First-principles data

Q: What does HSE06 give for oxygen interstitial near the heterointerface of an amorphous Al2O3 film on amorphous InGaZn4O7 (1.4 Å from interface 2 in the amorphous Al2O3 layer, with 2 Al and 1 In nearest neighbors at charge +1 versus 2 Al and 1 In at charge -2) (remark: one site in one model; the defect moves or rebonds away from this site; its depth differs with its charge; this method missed its lab check)?
A: The isotropic O-17 hyperfine coupling constant of the atom with the largest spin density, charge state -1 is -46.2 MHz.

Task: estimate the HSE06 result for Al on In's site with added H near the interface of amorphous HfO2 on amorphous In2O3 (3.0 Å into the amorphous In2O3 from interface 1) (remark: one site in one model; this method missed its lab check).
Answer: isotropic O-17 hyperfine coupling constant of the atom with the largest spin density, charge state +2 -66.4 MHz

Task: estimate the HSE06 result for interstitial O near the interface of amorphous HfO2 on amorphous In3GaZn2O8 (0.9 Å into the amorphous HfO2 from interface 1, bonded to 2 Hf + 1 O at charge +1, bonded to 1 Hf + 1 In + 1 Zn at charge -2) (remark: one site in one model; this method missed its lab check).
Answer: isotropic O-17 hyperfine coupling constant of the atom with the largest spin density, charge state -1 -46.2 MHz

Q: What does HSE06 give for an O vacancy with 2 Al in place of 2 Hf beside it near the interface of monoclinic HfO2(001) on amorphous SiO2 (interface 1, 0.7 Å deep in the monoclinic HfO2) (remark: one site in one model; this method missed its lab check)?
A: The isotropic O-17 hyperfine coupling constant of the atom with the largest spin density, charge state +1 is -62.2 MHz.

Task: estimate the HSE06 result for oxygen interstitial near the heterointerface of an amorphous HfO2 film on amorphous InGaZn4O7 (2.8 Å into the amorphous InGaZn4O7 from interface 1, bonded to 1 In + 1 O + 1 Zn at charge +1, bonded to 1 Ga + 3 Zn at charge -2) (remark: one site in one model; this method missed its lab check).
Answer: isotropic O-17 hyperfine coupling constant of the atom with the largest spin density, charge state +1 -51.6 MHz

Task: estimate the HSE06 result for an O dangling bond (backed by one Si) near the interface of SiO2 on Si(001) under 1.5% biaxial tension (distance from interface 1 into the amorphous SiO2: 5.4 Å) (remark: one site in one model; this method missed its lab check).
Answer: isotropic O-17 hyperfine coupling constant of the atom with the largest spin density, charge state 0 -36.6 MHz

Q: What does HSE06 give for oxygen interstitial near the heterointerface of an amorphous SiO2 film on amorphous InGaZnO4 (2.9 Å into the amorphous InGaZnO4 from interface 2, bonded to 2 O + 1 Zn at charge +2, bonded to 1 In + 1 Si + 2 Zn at charge -2) (remark: one site in one model; its depth differs with its charge; this method missed its lab check)?
A: The isotropic O-17 hyperfine coupling constant of the atom with the largest spin density, charge state -1 is -45.1 MHz.

Task: estimate the HSE06+D3(BJ) result for an O dangling bond (backed by two Hf) near the interface of amorphous HfO2 on monolayer MoS2 (1.2 Å into the amorphous HfO2 from interface 1) (remark: one site in one model; this method missed its lab check).
Answer: isotropic O-17 hyperfine coupling constant of the atom with the largest spin density, charge state 0 -42.3 MHz

Q: What does HSE06 give for a Ga vacancy with added 3 H near the interface of amorphous Al2O3 on amorphous InGaZnO4 (distance from interface 1 into the amorphous InGaZnO4: 0.4 Å) (remark: one site in one model; this method missed its lab check)?
A: The isotropic O-17 hyperfine coupling constant of the atom with the largest spin density, charge state +4 is -41.1 MHz.

Q: What does HSE06 give for hydrogen interstitial near the heterointerface of an amorphous Al2O3 film on amorphous InGa3Zn2O8 (z = 3.0 Å into a-InGa3Zn2O8 (z = 0 at interface 2), nearest bonded atoms 1 O at q = +1, 1 Ga and 1 In at q = -1) (remark: one site in one model; this method missed its lab check)?
A: The isotropic O-17 hyperfine coupling constant of the atom with the largest spin density, charge state 0 is -36.4 MHz.

Task: estimate the HSE06 result for substitutional N at the O site with added H near the interface between amorphous Al2O3 and bixbyite In2O3(001) (located in bixbyite-type In2O3 at a distance of 0.1 Å from interface 1) (remark: one site in one model; the passivant doesn't stay bonded at the defect; this method missed its lab check).
Answer: isotropic O-17 hyperfine coupling constant of the atom with the largest spin density, charge state +4 -40.1 MHz

Q: What does HSE06 give for a Ga vacancy with added 2 H near the interface of amorphous HfO2 on amorphous InGa3Zn2O8 (distance from interface 1 into the amorphous InGa3Zn2O8: 3.0 Å) (remark: one site in one model; the passivant doesn't stay bonded at the defect; this method missed its lab check)?
A: The isotropic O-17 hyperfine coupling constant of the atom with the largest spin density, charge state +2 is -49.3 MHz.

Task: estimate the HSE06 result for oxygen interstitial near the heterointerface of an amorphous HfO2 film on amorphous InGaZnO4 (z = 1.4 Å into a-InGaZnO4 (z = 0 at interface 1), nearest bonded atoms 1 O at q = +2, 1 Ga and 3 Zn at q = -2) (remark: one site in one model; the defect moves or rebonds away from this site; this method missed its lab check).
Answer: isotropic O-17 hyperfine coupling constant of the atom with the largest spin density, charge state +2 -43.0 MHz

Q: What does HSE06 give for a Si dangling bond (backed by two N and one O) with added O near the interface of SiO2 on Si3N4 (distance from interface 2 into the amorphous Si3N4: 0.7 Å) (remark: one site in one model; this method missed its lab check)?
A: The isotropic O-17 hyperfine coupling constant of the atom with the largest spin density, charge state 0 is -36.1 MHz.

Q: What does HSE06 give for indium vacancy with incorporated hydrogen near the interface between amorphous Al2O3 and the amorphous In3GaZn2O8 beneath it (distance from interface 1 into the amorphous In3GaZn2O8: 2.3 Å) (remark: one site in one model; the passivant doesn't stay bonded at the defect; this method missed its lab check)?
A: The isotropic O-17 hyperfine coupling constant of the atom with the largest spin density, charge state +1 is -58.2 MHz.